Computed values

Formula & Symmetry & System & Theory & Remark & Result & experiment \\
\hline
geikielite (TiMgO3) & R-3 & - & PBEsol & - & lowest q = 0 optical phonon frequency ν_opt (minus sign if imaginary) 223.6 cm^-1; orientation-averaged phonon thermal conductivity at room temperature 11.00 W m-1 K-1; phonon thermal conductivity κph in the plane normal to c at room temperature 11.38 W m-1 K-1; c-axis phonon thermal conductivity κph at room temperature 10.25 W m-1 K-1; mean phonon thermal conductivity κph at room temperature, excluding phonon-isotope scattering 11.11 W m-1 K-1 & thermal conductivity = 6.7 W/(m K) (ceramic, 298 K, 1.7% porosity), thermal conductivity = 7.53 W/(m K) (commercial dielectric ceramic grade) \\
GaYP2 & P-4m2 & - & PBEsol & - & formation energy per atom -0.5 eV per atom & - \\
Sc2AgLiSe3Te & P1 & - & r2SCAN & without LO-TO splitting & highest optical phonon frequency at Γ 304 cm^-1 & - \\
KLiCu2Br4 & I222 & +0.5% uniaxial strain along [010] & HISS & without LO-TO splitting & highest optical phonon frequency at Γ 309 cm^-1 & - \\